DFT results

CaMgPd (Pnma) (axes b < a < c) was studied in r2SCAN meta-GGA, where its unit cell dimension a equals 7.342 Å, its b-axis length equals 4.300 Å and its cell length c equals 8.491 Å.
Within binary-encounter-Bethe (BEB) theory on Hartree-Fock orbitals with an ωB97M-V threshold, gaseous GeF2(NH2)2 (name: diaminodifluorogermane) (remark: not checked against measurements) is found to have a total electron ionization cross section at 12 eV of 0.0981 Å², a total electron ionization cross section at 15 eV of 0.552 Å², a total electron ionization cross section at 20 eV of 1.84 Å², a total electron ionization cross section at 30 eV of 4.71 Å², a total electron ionization cross section at 50 eV of 7.62 Å² and a total electron ionization cross section at 70 eV of 8.66 Å².
atomic Cl adsorbed on bare NiAl(110) (coverage 1.08 per nm²) was studied in RPBE (remark: the same calculation in r2SCAN+rVV10 missed its lab check), where its ΔE$_{ads}$ (negative means binding) equals -2.88 eV and its E$_{ads}$ (vs. ½ Cl$_2$) equals -1.58 eV.
the conversion of adsorbed Hf(NH)I3 to adsorbed Hf(HI)NI2 on the Hf/N-terminated HfN(100) surface was studied in r2SCAN+rVV10//rev-vdW-DF2 (remark: the same calculation in rev-vdW-DF2 missed its lab check; the program warned about an electronic state), where its activation energy (E$_a$) relative to the adsorbed reactant state equals 3.52 eV.
A ruthenium-on-zirconium substitution (RuZr) in rock-salt zirconium(III) nitride was studied in DFT (PBEsol) (remark: not checked against measurements), where its Ω$_{rel}$ equals -4.1 Å³, its strain derivative of the formation energy under tensile biaxial strain in the (001) plane equals 110 meV/% and its strain coefficient of the formation energy for uniaxial stress along [100], tension positive equals 46 meV/%.
a single Ir adatom at a B-type step on Ir(111) with 50% Mg in the edge row, at every other site was studied in transition-state theory on RPBE with r2SCAN+rVV10's prefactor (remark: the same calculation in r2SCAN+rVV10 missed its lab check on barriers; the adatom is metastable, as it's lower once it enters or rearranges the surface; the added element's arrangement is assumed; the prefactor is assumed, and may be tenfold off), where its exchange rate per path for step descent at 25 °C equals 91000 s⁻¹, its exchange rate per path for step descent at 100 °C equals 2.8e+06 s⁻¹, its exchange rate per path for step descent at 250 °C equals 1.4e+08 s⁻¹ and its exchange rate per path for step descent at 400 °C equals 1.2e+09 s⁻¹.
Within harmonic transition-state theory on r2SCAN+rVV10//rev-vdW-DF2, the reaction COH* → OH* + C* on Ni-terminated δ-Ni2Si(100) (axes b < a < c) (remark: the same calculation in rev-vdW-DF2 missed its lab check on barriers) is found to have a log10 of the forward rate constant in s⁻¹ at 200 °C of 1.8, a log10 of the forward rate constant in s⁻¹ at 300 °C of 3.7, a log10 of the forward rate constant in s⁻¹ at 400 °C of 5.1 and a base-10 logarithm of the per-site reverse rate constant in s⁻¹ at 300 °C and unit coverages of -1.1.
gaseous HfCl3(OEt) (name: trichloro(ethoxo)hafnium) was studied in binary-encounter-Bethe (BEB) theory on Hartree-Fock orbitals with an ωB97M-V threshold (remark: not checked against measurements; Hartree-Fock's electronic state may differ from DFT's), where its total electron ionization cross section at 12 eV equals 0.275 Å², its total electron ionization cross section at 15 eV equals 1.99 Å², its total electron ionization cross section at 20 eV equals 6.53 Å², its total electron ionization cross section at 30 eV equals 12.8 Å², its total electron ionization cross section at 50 eV equals 18.0 Å² and its total electron ionization cross section at 70 eV equals 19.2 Å².
a Si dangling bond (backed by three N) near the interface of SiO2 on Si3N4 (model 2) (5.4 Å into the amorphous Si3N4 from interface 1) was studied in HSE06 hybrid DFT (remark: one site in one model; a metastable level; the defect moves or rebonds away from this site; this method missed its lab check), where its 0/-1 trap level above the valence band edge of amorphous Si$_3$N$_4$ equals 1.30 eV, its separation between the amorphous Si$_3$N$_4$ conduction-band edge and the 0/-1 trap level, E$_C$ − E$_t$ equals 3.14 eV, its 0/-1 trap level above the valence band edge of amorphous SiO$_2$ equals 4.06 eV and its separation between the amorphous SiO$_2$ conduction-band edge and the 0/-1 trap level, E$_C$ − E$_t$ equals 3.41 eV.
the gas-phase reaction Mo(NtBu)2(NEt2)2 → Mo(NtBu)2(NEt2) + NEt2 was studied in a collision-limit estimate on ωB97M(2)//PBE0-D3(BJ) (remark: not checked against measurements), where its log₁₀ of the upper-bound high-pressure-limit rate coefficient in s⁻¹ at 200 °C equals -14.3, its log₁₀ of the upper-bound high-pressure-limit rate coefficient in s⁻¹ at 300 °C equals -8.0 and its log₁₀ of the upper-bound high-pressure-limit rate coefficient in s⁻¹ at 400 °C equals -3.7.
Within r2SCAN+rVV10, pristine monolayer hexagonal BN (h-BN), free-standing, with a single potassium atom on it (at the transition state for passing through) is found to have an E$_{def}$ of the sheet of 12.92 eV.
a tetragonal P4mm PbTiO$_3$(001) ferroelectric capacitor with Al(001) electrodes under short-circuit boundary conditions (17 cation planes thick, ending in PbO, fcc Al strained to fit the film, abrupt single-domain model, planes counted from the interface that the polarization points away from) was studied in r2SCAN+rVV10 (remark: not checked against measurements), where its average Bader charge of the cations in cation plane 13 equals 1.43 e, its average Bader charge of the cations in cation plane 14 equals 2.29 e, its average Bader charge of the cations in cation plane 15 equals 1.43 e, its average Bader charge of the cations in cation plane 16 equals 2.29 e and its average Bader charge of the cations in cation plane 17 equals 0.92 e.